DFT results

Task: estimate the rev-vdW-DF2 result for TaWSi4 (C2/m, no. 12) (biaxial ε∥ = +1.2%, (010) plane).
Answer: density of states N(E) averaged over approximately EF ± 0.2 eV 0.257 states/eV per atom

Q: What does DFT (PBEsol) give for CuO (P42/mmc, no. 131) (biaxial ε∥ = +4.5%, (100) plane)?
A: The c lattice constant is 5.356 angstrom, the mass per unit volume is 5.844 g/cc, the nearest-neighbor distance averaged over all atoms is 1.962 angstrom, the min. O–1NN distance is 1.945 angstrom, the maximum first-shell bond length around oxygen is 2.010 angstrom and the εzz (z normal to the (100) plane) is -4.300 %.
In the lab, unstrained CuO (monoclinic, C2/c) shows a density of 6.4 g/cm³ (298 K).

Task: estimate the DFT (PBEsol) result for ZnCdTe2 (P-4m2, no. 115) (cell parameters taken from ZnHgTe2).
Answer: nearest-neighbor distance averaged over all atoms 2.686 angstrom and average Cd-site bond length (4 nearest neighbors) 2.793 angstrom

Q: What does rev-vdW-DF2 give for Hg2CrO4 (C2/c, no. 15) (cell parameters taken from Hg2MoO4)?
A: The harmonic mean of the directional hole effective masses is 0.620 m_e.

Q: What does DFT-LDA give for cubic perovskite BaZrO3 (biaxial ε∥ = -0.75%, (001) plane)?
A: The strain energy per atom is 2.223 meV atom⁻¹ and the average in-plane stress (σxx + σyy)/2 (tensile > 0) is -3.061 GPa.

Q: What does PBE+U give for Cs3V2F9 (P63/mmc)?
A: The ΔHf is -3.20 eV per atom.

Task: estimate the DFT (PBE) result for Ge2N2O (Cc, no. 9).
Answer: avg. 1NN shell distance (Ge site) 1.999 angstrom

Task: estimate the DFT-LDA result for ZrSiC2 (P3m1).
Answer: average electron effective mass 0.70 m_e

Task: estimate the DFT (PBE) result for vacancy-ordered double perovskite Cs2SnCl6.
Answer: calculated band-gap energy 2.67 eV
In the lab, Cs2SnCl6 (Fm-3m) shows a band gap of 3.9 eV (vacancy-ordered double perovskite).

Task: estimate the DFT (PBEsol) result for NaYBi6 (P4/mmm, no. 123) ((001) in-plane biaxial strain of -3%, no out-of-plane cell relaxation).
Answer: nearest-neighbor distance averaged over all atoms 3.310 angstrom, min. Y–1NN distance 3.310 angstrom and maximum first-shell bond length around yttrium 3.421 angstrom

Task: estimate the DFT-LDA result for Hf3Mo3C2N4 (P3m1, no. 156) (biaxial ε∥ = +0.75%, (11-20) plane).
Answer: unit-cell parameter a 2.982 angstrom, c lattice constant 17.07 angstrom, mass per unit volume 11.48 g/cc, nearest-neighbor distance averaged over all atoms 2.205 angstrom, min. C–1NN distance 2.170 angstrom and maximum first-shell bond length around carbon 2.309 angstrom

Task: estimate the DFT (PBE) result for In2AlP2As (Imm2, no. 44) (uniaxial [010] strain of -3%, laterally clamped).
Answer: harmonic mean of the directional hole effective masses 0.206 m_e, strain energy per atom 8.580 meV atom⁻¹ and stress along the uniaxial loading direction (positive for tension) -3.677 GPa